Simulation summary

NaLiNi2F6 (R3, #146) | r²SCAN+U | net moment 0.00 μB per atom
RbLi(NO3)2 (C2, #5) | r²SCAN | net moment 0.00 μB per atom
Rb2Ag3Au2 (R-3m, #166) | r²SCAN | net moment 0.00 μB per atom
Mn7O6F2 (Cm, #8) | r²SCAN+U | net moment 0.33 μB per atom